DFT results

rev-vdW-DF2 predicts that Ru(acac)2/Ru(10-11) (acac: acetylacetonate) has a net QTAIM charge on the adsorbate of -1.18 e, an adsorption-induced work function change at a coverage of one adsorbate per 1.59 nm² of -0.88 eV and a highest harmonic wavenumber of the adsorbate of 3054 cm^-1.